Computed values

[r2SCANh] Zn2GaPN4 (No. 82) (remark: without LO-TO splitting): highest zone-center phonon = 903 cm⁻¹
[Boltzmann equation in the hybrid HSE06] LiSi3As3 (C2/m), temperature: 300: mean lattice thermal conductivity at 300 K by the Boltzmann equation in HSE06 = 9.11 W/(m K), lattice thermal conductivity in its worst direction at 300 K by the Boltzmann equation in HSE06 = 2.42 W/(m K), ratio of the best direction's lattice thermal conductivity to the worst's at 300 K by the Boltzmann equation in HSE06 = 7.74, mean width of the phonons, as a share of their frequency, at 300 K by the Boltzmann equation in HSE06 = 1.86 %, share of the lattice thermal conductivity that is tunnelling between modes at 300 K by the Boltzmann equation in HSE06 = 1.12 %
[r2SCAN+U] Cu2InMoO4 (No. 166): bulk modulus = 146 GPa
[r²SCAN] Al3BO6 (No. 62): calculated band gap = 6.5 eV
[r2SCANh] NdWN3 (No. 33): formation energy = -1.1 eV per atom
[r²SCAN] LiLuF4 (P21/c): density = 6.32 g/cm³, energy above competing phases = 62 meV/atom, cohesive energy = 5.52 eV/atom; vs observed: LiLuF4 (scheelite, I41/a): density = 6.186 g/cm³ (300 K)
[r²SCAN] Nb4C3N (No. 166): formation energy = -0.8 eV per atom
[HSE06 with spin-orbit coupling where it matters] SrPbSe2 (No. 166): electron effective mass = 0.25 electron masses
[LDA] ErMg2Hg3 (No. 164), (10-12) facet: surface energy = 0.9 J/m²
[r2SCAN+U] MnTiSiO5 (No. 15): density = 3.98 g/cm³, energy above competing phases = 36 meV/atom
[HSE06+D3] BS (No. 12), temperature: 300: lattice thermal conductivity in its best direction at 300 K by the Boltzmann equation in HSE06 = 262.94 W/(m K), mean lattice thermal conductivity with one isotope of each element at 300 K by the Boltzmann equation in HSE06 = 141.66 W/(m K), share of the heat-carrying phonons' scattering that is by four-phonon collisions at 300 K by the Boltzmann equation in HSE06 = 1.6 %, free path beyond which half of the heat is carried at 300 K by the Boltzmann equation in HSE06 = 285.5 nm, lattice thermal conductivity along a at 300 K by the Boltzmann equation in HSE06 = 26.49 W/(m K), lattice thermal conductivity along b at 300 K by the Boltzmann equation in HSE06 = 262.94 W/(m K)
[r²SCAN] Cs2Na3InO4 (No. 14): bulk modulus = 41 GPa
[HSE06+D3] Cu2VTe2 (No. 166): density = 7.35 g/cm³, energy above competing phases = 1 meV/atom
[isotropic Eliashberg theory in r2SCAN] Ac3ThBi4 (Cmmm): superconducting temperature by isotropic Eliashberg theory in r2SCAN = 0.0 K
[r2SCAN+rVV10] TlSe-type TlInS2: density = 6.29 g/cm³, energy above competing phases = 31 meV/atom, cohesive energy = 3.47 eV/atom
[r2SCAN with the coupling to phonons] Sc2TiC3 (No. 164), spin-orbit: if heavy: Sommerfeld coefficient γ in r2SCAN, with any correction for spin-orbit coupling = 10.25 mJ/(mol K²)